Computed values

[r2SCAN] Ir2La6NiPt (space group R3, No. 146): reflectivity (450 nm) = 45 %, reflectivity (550 nm) = 44 %, reflectivity (633 nm) = 46 %, reflectivity (650 nm) = 47 %
[r2SCAN] B2CaPdPt6Sr2 (space group R-3m, No. 166): reflectivity (450 nm) = 45 %, reflectivity (550 nm) = 53 %, reflectivity (633 nm) = 62 %, reflectivity (650 nm) = 63 %
[r2SCAN] Ge3Rh4ScY2 (space group P-4m2, No. 115): reflectivity (450 nm) = 51 %, reflectivity (550 nm) = 48 %, reflectivity (633 nm) = 47 %, reflectivity (650 nm) = 46 %
[r2SCAN] GaNiPtSc (space group P-3m1, No. 164): reflectivity (450 nm) = 45 %, reflectivity (550 nm) = 50 %, reflectivity (633 nm) = 57 %, reflectivity (650 nm) = 57 %